{"compound": "clean (0001) surface of ruthenium", "system": "(dimethylamino)dimethyl(3,3,3-trifluoropropyl)silane adsorbed, slab cell with a surface area of 1.01 nm²", "method": "r2SCAN+rVV10", "supercell dipole moment change due to adsorption, positive when the positive end points to the vacuum [e Å]": 0.77, "change in work function upon adsorption [eV]": -1.40, "ZPE correction to E_ads [eV]": -0.03, "ΔS_ads (harmonic, 250 °C, 1 bar) [J/(mol K)]": -229}
{"compound": "amorphous TiO2 surface with an OH density of 4.1 nm⁻²", "system": "bis(ethylcyclopentadienyl)ruthenium adsorbed, slab cell with a surface area of 1.46 nm²", "method": "r2SCAN+rVV10", "remark": "one patch of a glass that a learned potential made", "supercell dipole moment change due to adsorption, positive when the positive end points to the vacuum [e Å]": 0.35, "ZPE correction to E_ads [eV]": 0.03, "ΔS_ads (harmonic, 250 °C, 1 bar) [J/(mol K)]": -184}
{"compound": "amorphous SiO2 surface with an OH density of 4.1 nm⁻²", "system": "methylsilane adsorbed, slab cell with a surface area of 1.45 nm²", "method": "r2SCAN+rVV10", "remark": "one patch of a glass that a learned potential made; the slab has a lower form", "supercell dipole moment change due to adsorption, positive when the positive end points to the vacuum [e Å]": -0.04, "ZPE correction to E_ads [eV]": 0.02, "ΔS_ads (harmonic, 250 °C, 1 bar) [J/(mol K)]": -128}
{"compound": "clean (110) surface of molybdenum", "system": "H2 adsorbed on a full inhibitor layer of acetylacetone (enol) (bound by Hacac → C5H7O2* + ½ H2; 3.3 per nm²), slab cell with a surface area of 1.54 nm²", "method": "r2SCAN+rVV10", "supercell dipole moment change due to adsorption, positive when the positive end points to the vacuum [e Å]": 0.00, "change in work function upon adsorption [eV]": -0.01, "ZPE correction to E_ads [eV]": 0.03, "ΔS_ads (harmonic, 250 °C, 1 bar) [J/(mol K)]": -54}
{"compound": "adsorbate-free Ge(100) with p(2×2) dimer buckling", "system": "methylsilane adsorbed, slab cell with a surface area of 1.28 nm²", "method": "r2SCAN+rVV10", "supercell dipole moment change due to adsorption, positive when the positive end points to the vacuum [e Å]": 0.30, "ZPE correction to E_ads [eV]": 0.01, "ΔS_ads (harmonic, 250 °C, 1 bar) [J/(mol K)]": -137}
{"compound": "a-Si3N4 surface bearing 4.3 NH2 groups and 4.3 NH groups per nm²", "system": "pentakis(dimethylamido)tantalum adsorbed, slab cell with a surface area of 1.16 nm²", "method": "r2SCAN+rVV10", "remark": "one patch of a glass that a learned potential made; the slab has a lower form", "supercell dipole moment change due to adsorption, positive when the positive end points to the vacuum [e Å]": 0.03, "ZPE correction to E_ads [eV]": 0.03, "ΔS_ads (harmonic, 250 °C, 1 bar) [J/(mol K)]": -214}
{"compound": "clean (111) surface of platinum", "system": "Mo(CO)6 adsorbed, slab cell with a surface area of 1.07 nm²", "method": "r2SCAN+rVV10", "remark": "a lower, reacted state exists; its electronic state is in doubt", "supercell dipole moment change due to adsorption, positive when the positive end points to the vacuum [e Å]": 0.08, "change in work function upon adsorption [eV]": -0.14, "ZPE correction to E_ads [eV]": 0.00, "ΔS_ads (harmonic, 250 °C, 1 bar) [J/(mol K)]": -206}
{"compound": "amorphous Al2O3 surface with an OH density of 7.2 nm⁻²", "system": "dichlorodimethylsilane adsorbed, slab cell with a surface area of 1.11 nm²", "method": "r2SCAN+rVV10", "remark": "one patch of a glass that a learned potential made; the slab has a lower form", "supercell dipole moment change due to adsorption, positive when the positive end points to the vacuum [e Å]": -0.31, "ZPE correction to E_ads [eV]": 0.05, "ΔS_ads (harmonic, 250 °C, 1 bar) [J/(mol K)]": -186}
{"compound": "clean (100) surface of TiN", "system": "tricarbonyl(1,3-cyclohexadiene)ruthenium adsorbed, slab cell with a surface area of 1.16 nm²", "method": "r2SCAN+rVV10", "supercell dipole moment change due to adsorption, positive when the positive end points to the vacuum [e Å]": -0.19, "change in work function upon adsorption [eV]": 0.28, "ZPE correction to E_ads [eV]": 0.00, "ΔS_ads (harmonic, 250 °C, 1 bar) [J/(mol K)]": -237}
{"compound": "amorphous HfO2 with 6.7 OH per nm², carrying the product of O-H* + RuCp2 → O-Ru(C5H5)* + CpH", "system": "H2 adsorbed, slab cell with a surface area of 1.19 nm²", "method": "r2SCAN+rVV10", "remark": "one patch of a glass that a learned potential made; the reference surface relaxed to a lower form", "supercell dipole moment change due to adsorption, positive when the positive end points to the vacuum [e Å]": 0.17, "ZPE correction to E_ads [eV]": 0.15}
{"compound": "clean (110) surface of NiAl", "system": "Mo(CO)6 adsorbed, slab cell with a surface area of 0.92 nm²", "method": "r2SCAN+rVV10", "supercell dipole moment change due to adsorption, positive when the positive end points to the vacuum [e Å]": 0.03, "change in work function upon adsorption [eV]": -0.06, "ZPE correction to E_ads [eV]": -0.02, "ΔS_ads (harmonic, 250 °C, 1 bar) [J/(mol K)]": -217}
{"compound": "clean (110) surface of tungsten", "system": "2,2,6,6-tetramethyl-3,5-heptanedione (enol) adsorbed, slab cell with a surface area of 1.48 nm²", "method": "r2SCAN+rVV10", "supercell dipole moment change due to adsorption, positive when the positive end points to the vacuum [e Å]": 0.90, "change in work function upon adsorption [eV]": -1.10, "ZPE correction to E_ads [eV]": -0.13, "ΔS_ads (harmonic, 250 °C, 1 bar) [J/(mol K)]": -242}
{"compound": "clean (100) surface of copper", "system": "MoOCl4 adsorbed, slab cell with a surface area of 1.01 nm²", "method": "r2SCAN+rVV10", "remark": "a structure isn't fully relaxed", "supercell dipole moment change due to adsorption, positive when the positive end points to the vacuum [e Å]": -0.31, "change in work function upon adsorption [eV]": 0.47, "ZPE correction to E_ads [eV]": 0.01, "ΔS_ads (harmonic, 250 °C, 1 bar) [J/(mol K)]": -181}
{"compound": "Si(100)-(2×1), with one Cl on each dimer atom", "system": "Si2H6 adsorbed, 1.18 nm² cell", "method": "r2SCAN+rVV10", "remark": "a lower, reacted state exists", "supercell dipole moment change due to adsorption, positive when the positive end points to the vacuum [e Å]": -0.03, "ZPE correction to E_ads [eV]": 0.02, "ΔS_ads (harmonic, 250 °C, 1 bar) [J/(mol K)]": -124}
{"compound": "amorphous Ta2O5 surface with an OH density of 4.7 nm⁻²", "system": "H2 adsorbed on a full inhibitor layer of butylphosphonic acid (bound by BuPO3H2 + OH* → PC4H10O3* + H2O; 4.7 per nm²), slab cell with a surface area of 1.27 nm²", "method": "r2SCAN+rVV10", "remark": "one patch of a glass that a learned potential made; the reference surface relaxed to a lower form; the slab has a lower form", "supercell dipole moment change due to adsorption, positive when the positive end points to the vacuum [e Å]": -0.01, "ZPE correction to E_ads [eV]": 0.07, "ΔS_ads (harmonic, 250 °C, 1 bar) [J/(mol K)]": -85}
{"compound": "hydroxylated monoclinic ZrO2(-111), with 4.5 bridging OH per nm², carrying the product of Mo(CO)6 → Mo(CO)5* + CO", "system": "H2 adsorbed, slab cell with a surface area of 1.33 nm²", "method": "r2SCAN+rVV10", "supercell dipole moment change due to adsorption, positive when the positive end points to the vacuum [e Å]": 0.02, "ZPE correction to E_ads [eV]": 0.10, "ΔS_ads (harmonic, 250 °C, 1 bar) [J/(mol K)]": -98}
{"compound": "hydroxylated hexagonal La2O3(0001) (10.0 OH/nm²)", "system": "HfCl4 adsorbed, slab cell with a surface area of 1.20 nm²", "method": "r2SCAN+rVV10", "remark": "includes a rearrangement of the surface; the slab has a lower form; the surface has many forms, and lower ones may exist", "supercell dipole moment change due to adsorption, positive when the positive end points to the vacuum [e Å]": -1.36, "ZPE correction to E_ads [eV]": 0.11, "ΔS_ads (harmonic, 250 °C, 1 bar) [J/(mol K)]": -212}
{"compound": "bare Si0.5Ge0.5(100), with buckled dimers (p(2×2))", "system": "methylsilane adsorbed, 1.22 nm² cell", "method": "r2SCAN+rVV10", "remark": "one random arrangement of the alloy", "supercell dipole moment change due to adsorption, positive when the positive end points to the vacuum [e Å]": 0.37, "ZPE correction to E_ads [eV]": 0.02, "ΔS_ads (harmonic, 250 °C, 1 bar) [J/(mol K)]": -141}